First-principles data

zircon-type hafnium(IV) silicate, V(Si) center, charge -1, spin 1/2, about C1 symmetry, nucleus: Hf with 8 O at 1.97 to 2.40 Å, 3.2 Å from the atom with the most spin | DD-PBE0 on HSE06 geometries (remark: the isotropic part lacks core polarization) | Hf-177 isotropic HFCC: -5.29 MHz | ¹⁷⁷Hf anisotropic hyperfine parameter b (A∥ = a + 2b): -0.22 MHz
isolated neutral V–Bi atom pair, lowest electronic state found | scalar-relativistic r2SCAN | highest occupied one-electron energy level at an internuclear separation of 1.3 Å: -4.07 eV | highest occupied one-electron energy level at an internuclear separation of 1.4 Å: -3.66 eV | highest occupied one-electron energy level at an internuclear separation of 1.5 Å: -4.06 eV | highest occupied one-electron energy level at an internuclear separation of 1.6 Å: -4.34 eV | highest occupied one-electron energy level at an internuclear separation of 1.8 Å: -3.91 eV | highest occupied one-electron energy level at an internuclear separation of 2 Å: -4.67 eV
freestanding (101)-oriented tetragonal ZrO₂ (P42/nmc) thin film with a thickness of 5 cation layers, indexed on a 3.6 × 3.6 × 5.2 Å cell, with 3 H2O taken up on each face per 45 Å² cell | LDA on r2SCAN+rVV10 geometries (remark: the same calculation in r2SCAN+rVV10 missed its lab check) | surface energy (mean of both faces, relative to the crystal and free H2O at 0 K): -0.2 J m-2 | energy of adsorption on the initially bare film, per H₂O (negative when energetically favoured): -1.509 eV
CH₃O adlayer on the Al/Co-terminated CoAl(110) surface, 0.91 nm² cell | r2SCAN+rVV10//rev-vdW-DF2 (remark: not checked against measurements; the surface itself rearranges; the energy of spin polarization is rev-vdW-DF2's; the slab's lower magnetic state isn't used) | average formation energy per adsorbate at a coverage of 9.9 nm⁻², relative to gas-phase CH₄, H₂O and H₂: 0.37 eV | average formation energy per adsorbate at a coverage of 11.0 nm⁻², relative to gas-phase CH₄, H₂O and H₂: 0.53 eV
hydrogen-terminated Si(001)-2×1 surface, reaction SnCl4(g) + H* → SnCl3* + HCl(g) (exchange with a surface group; the two bonds swap partners) at a surface Ge atom next to Si, 2.36 nm² cell | RPBE//r2SCAN+rVV10 (remark: not checked against measurements; a lower path may exist) | surface reaction barrier from the adsorbed reactant, E_act: 1.56 eV | transition-state energy relative to the separated reactants: 1.95 eV | Ea,rev (from adsorbed products): 1.85 eV | effective energy barrier including the desorption step (largest climb from any state to any later state): 1.95 eV
β-Si₃N₄(0001) with surface group densities of 6.0 nm⁻² (OH) and 6.0 nm⁻² (NH), full inhibitor layer of (dimethylamino)trimethylsilane (bound by SiMe3(NMe2) + H* → SiC3H9* + C2H7N), 1.50 nm² cell, 2.0 molecules per nm² | HSE06-D3(BJ)//r2SCAN+rVV10 (remark: r2SCAN+rVV10 missed its lab check on layers' densities and losses; the slab has a lower form) | average reaction energy per molecule: -1.14 eV | reaction energy of re-inserting the least stable molecule into the layer: -1.29 eV
monoclinic HfO2 [P21/c], Fe on Hf's site, net spin 5 μB at charge -1 and 4 μB at charge -2 | HSE06 (remark: from an extrapolated curve; such barriers missed their lab check, and real ones can be far lower) | ΔEb for electron capture, q = -1 (classical, from potential energy curves along the configuration coordinate): 0.41 eV
isolated neutral Ar–Hg atom pair, lowest electronic state found, head-on collision, by centre-of-mass energy | scalar-relativistic LDA (remark: not checked against measurements) | minimum interatomic separation R_min in a collision at 1 eV: 2.367 Å | minimum interatomic separation R_min in a collision at 3 eV: 2.064 Å | minimum interatomic separation R_min in a collision at 10 eV: 1.721 Å | minimum interatomic separation R_min in a collision at 30 eV: 1.422 Å | minimum interatomic separation R_min in a collision at 100 eV: 1.112 Å | minimum interatomic separation R_min in a collision at 300 eV: 0.861 Å
amorphous InGaZnO4 (cooled at 3 K/ps), O atom (neighbours In at 2.02 Å (which has 5 O), In at 2.05 Å (5 O), In at 2.17 Å (5 O); 2.24 Å from the defect) at an O vacancy (charge +2; the missing O was bonded to 3 In; nearest metals In at 2.3 Å, In at 2.6 Å, In at 2.7 Å, Ga at 2.8 Å and Ga at 3.1 Å) | r2SCAN with a full core hole (remark: such values missed their lab check; a learned potential made the glass) | oxygen K-edge absorption threshold shift ΔE relative to the same atom in the absence of the defect: -0.08 eV | defect-induced shift of the same atom's O K-edge absorption centroid: -0.11 eV
Si(111) surface with Br termination, reaction H(g) + Br* → HBr(g) (abstraction by a radical) at a surface Si atom, 1.15 nm² cell | r2SCAN+rVV10 (remark: not checked against measurements) | binding energy before reaction (negative if bound): -0.44 eV | energy change on going from the separated reactants to the separated products: -0.42 eV | reaction energy excluding product desorption (separated reactants to adsorbed products): -0.72 eV | desorption energy of the gaseous product: 0.30 eV
third transition state in the aqueous cleavage of the Si-N bond of Si(NH2)3-NH2 (a cluster model of silicon nitride) by OH⁻ with N(CH3)4⁺, 3 further explicit waters, etchant at 1 mol/L, its parts already together, associative path; at this point: Si-N breaks | ωB97M-V/SMD//B3LYP-D4 | Wiberg bond order between the central Si and the leaving N: 0.22 | IAO charge on the central Si atom: 1.74 e | IAO partial charge of the leaving nitrogen atom: -0.80 e
surface reaction HCO_ads → CO_ads + H_ads on single-crystal W(110) | optB88-vdW//rev-vdW-DF2 (remark: the same calculation in rev-vdW-DF2 missed its lab check) | Ea from the adsorbed reactant: 0.96 eV
an adlayer of CH3O on Si-terminated PtSi(011) (axes b < a < c), 1.58 nm² cell | rev-vdW-DF2 (remark: not checked against measurements) | average formation energy per adsorbate at a coverage of 0.6 nm⁻², relative to gas-phase CH₄, H₂O and H₂: -0.47 eV | average formation energy per adsorbate at a coverage of 2.5 nm⁻², relative to gas-phase CH₄, H₂O and H₂: -0.51 eV | average formation energy per adsorbate at a coverage of 3.8 nm⁻², relative to gas-phase CH₄, H₂O and H₂: -0.51 eV | average formation energy per adsorbate at a coverage of 5.1 nm⁻², relative to gas-phase CH₄, H₂O and H₂: -0.52 eV
substitutional N on the O site in amorphous In-Zn-O (In:Zn = 1:5), mean over sites | r2SCAN (remark: a learned potential made the glass; not checked against measurements, and a related check on crystals missed; a single hole may be bound too weakly) | (+/0) charge transition level below the CBM: 0.47 eV | (0/-) charge transition level below the CBM: 0.29 eV | (+/0) charge transition level above the VBM: 0.47 eV | (0/-) charge transition level above the VBM: 0.65 eV
bare W(110) versus amorphous Si3N4 with 4.3 NH2 and 4.3 NH per nm², initial uptake of MoCl5 after the inhibitor N,N-dimethylaniline (100 Pa; a full layer wherever it stays), precursor at 10 Pa | transition-state theory on optB88-vdW//r2SCAN+rVV10 (no better than guessing on published processes) (remark: r2SCAN+rVV10 missed its lab check on sticking probabilities; first steps on ideal surfaces, not a film's selectivity; one patch of a glass that a learned potential made; the limits are for a further step that takes 1 s or no time; the slab has a lower form; this approach missed its lab check on selectivity; uptake on Si3N4 may be too high; uptake on W(110) may be too high) | lower limit of log10 of the uptake-rate ratio W(110)/Si₃N₄ at 550 °C: -3.2 | upper estimate of log10 of the uptake rate on W(110) relative to Si₃N₄ at 550 °C: 0.4
COOH adsorbed at the Si-terminated (011) face of MnP-structured RhSi, with axes b < a < c | rev-vdW-DF2 (remark: this method missed its lab check) | formation energy w.r.t. H₂O(g) + CH₄(g) + H₂(g): 1.12 eV
5-layer stack of WS2 in AbA BcB CaC BcB AbA stacking, sites lettered from the bottom, anions in capitals | HSE06 on r2SCAN+rVV10 geometries (remark: not checked against measurements) | E_CBM(K) − E_vac (top side): -3.799 eV | fraction of the CBM state localized on layer 1 from the bottom: 50 % | fraction of the CBM state localized on layer 2 from the bottom: 0.00 % | fraction of the CBM state localized on layer 3 from the bottom: 0.00 % | fraction of the CBM state localized on layer 4 from the bottom: 0.00 % | fraction of the CBM state localized on layer 5 from the bottom: 50 %
aqueous-phase [Ni(C₆H₅O₇)(H₂O)₃]−, octahedral, triplet, ligand bound by 1 alcohol OH and 2 carboxyl O, protonated at coordinated alcohol O; ligand, in any protonation state: citrate | B3LYP-D4/C-PCM with 12 explicit outer waters | mean Ni–O_carboxyl distance: 2.051 Å | mean bond length from Ni to the ligand's alcohol OH: 2.096 Å | average Ni–OH₂ bond length: 2.098 Å | no. of H-bonds donated to outer H₂O: 5 | number of HOH···solute hydrogen bonds from the outer waters: 11
tetragonal lead(II) titanate [P4mm, no. 99], As(O) center, on the 1b site with 1 Ti neighbours at a mean 1.76 Å | DD-RSH-CAM (remark: this method missed its lab check) | (3+/-) charge transition level above the VBM: 1.87 eV | (3+/-) charge transition level below the CBM: 2.01 eV
single adatom of Mo on Co(0001) with one quarter of its top-layer sites taken by Pt | RPBE (remark: functionals disagree on its spin; the added element's arrangement is assumed) | adatom–Co bond length (shortest) at the most stable site: 2.25 Å | height above the topmost atom of the clean surface at the most stable adsorption site: 1.42 Å | Bader charge in the most favourable adsorption site: 0.51 e | Hirshfeld spin moment (absolute value) of the adsorbed atom at its global-minimum adsorption site: 1.14 μ_B
AbA CaC AcA configuration of a MoS₂/WS₂/MoS₂ heterostack (bottom → top), sites lettered from the bottom, anions in capitals, strained to a common lattice | HSE06-D3(BJ) on r2SCAN+rVV10 geometries (remark: not checked against measurements) | Δφ (electrostatic potential in vacuum, above minus below): 50.4 mV | 2D polarization Pz (+z upward, normal to the layers): 0.446 pC/m
short-circuited TaN(111)/Al₀.₆₇Sc₀.₃₃N(0001)/TaN(111) capacitor with a wurtzite film and Ta-terminated electrodes, 8 cation planes thick, ordered alloy with zigzag chains of the rarer cation, rock-salt TaN strained to fit the film, abrupt single-domain model | r2SCAN+rVV10 (remark: this method missed its lab check; the electrode is strained by up to 5.4%; a band edge is near the Fermi level in r2SCAN+rVV10, so carriers may spill into the film; includes any change in the interface's bonding) | Φn(P away from electrode) − Φn(P toward electrode): 0.73 eV | Φn(P away from electrode) − Φn(P toward electrode), scaled to a thick film: 0.78 eV | effective screening length λ_eff: 0.033 Å
Si (Fd-3m) doped with 0.463 at.% substitutional Bi (2.3×10²⁰ cm⁻³), periodic array of neutral dopants, at the undoped r2SCAN lattice, no spin-orbit coupling | r2SCAN (remark: the same calculation in HSE06 missed its lab check) | calculated change in Eg on adding as many electrons to the undoped host in jellium: -0.002 eV | optical mass of the pristine host at the same free-electron density with compensating jellium: 0.308 m_e | intraband plasma frequency of the pure host at equal electron doping with a homogeneous neutralizing background: 1.01 eV
isolated neutral Fe–Br atom pair, lowest electronic state found, relative to the separate atoms | scalar-relativistic MP2 (remark: not checked against measurements) | interaction energy at a separation of 1.5 Å: 7.669 eV | interaction energy at a separation of 1.6 Å: 3.292 eV